1. scheelite-type ReKO4: r2SCAN meta-GGA rms displacement along one axis at 298 K (K) 0.140 Å, rms displacement along one axis at 298 K (Re) 0.119 Å, rms displacement along one axis at 298 K (O) 0.150 Å
2. CoVSi (space group F-43m): r2SCAN meta-GGA mean phonon frequency (V) 272 cm-1, mean phonon frequency (Co) 264 cm-1, mean phonon frequency (Si) 344 cm-1